Simulation summary

Task: estimate the DFT (PBEsol) result for CdZn3S2Se2 [Amm2] (on the lattice of MgZn3S2Se2) (remark: without LO-TO splitting).
Answer: highest Γ-point phonon frequency 311 1/cm

Q: What does DFT (PBEsol) give for Sn5GeSi3C [No. 8] ((001) plane strained biaxially by -1.5%) (remark: without LO-TO splitting)?
A: The highest Γ-point phonon frequency is 548 1/cm.

Q: What does rVV10 give for LiScI4 [No. 10] (remark: without LO-TO splitting)?
A: The highest Γ-point phonon frequency is 266 1/cm.

Task: estimate the DFT (PBEsol) result for RaSr2Se3 [No. 164] ((11-20) plane strained biaxially by -1%) (remark: without LO-TO splitting).
Answer: highest Γ-point phonon frequency 178 1/cm